Compound	System	Functional	Remark	Result
vacuum-separated HfO2 (111) slab containing 5 cation planes and constructed from the non-centrosymmetric orthorhombic structure (space group Pca2_1)	polar axis c, with 6 H2O taken up on each face per 45 Å² cell	LDA on r2SCAN+rVV10 geometries	not checked against measurements; includes the effect of the field from its faces' net charge	slab energy in excess of the bulk crystal and free H2O at 0 K, divided by the total area of both surfaces -1.286 J m⁻²; energy measured from the monoclinic (P21/c) bulk and a reservoir of free H2O at 0 K -311.8 meV per cation
vacuum-separated ZrO2 (001) slab containing 4 cation planes and constructed from the non-centrosymmetric orthorhombic structure (space group Pca2_1)	polar axis c, bare, faces named by its polarization as cut	HSE06 on r2SCAN+rVV10 geometries	not checked against measurements; the film left that phase as it relaxed, and what it became depends on the search	slab energy in excess of the bulk crystal divided by the total area of both surfaces 1.314 J m⁻²; energy difference E − Em (m: bulk monoclinic P21/c phase) 609.9 meV per cation; vacuum level difference between the polar faces (positive minus negative) 0.00 eV
vacuum-separated Hf0.5Zr0.5O2 (011) slab containing 8 cation planes and constructed from the non-centrosymmetric orthorhombic structure (space group Pca2_1)	polar axis c, Hf and Zr in alternate planes, with 3 H2O taken up on each face per 37 Å² cell	LDA on r2SCAN+rVV10 geometries	not checked against measurements; includes the effect of the field from its faces' net charge	slab energy in excess of the bulk crystal and free H2O at 0 K, divided by the total area of both surfaces -0.350 J m⁻²; energy measured from the monoclinic (P21/c) bulk and a reservoir of free H2O at 0 K -59.1 meV per cation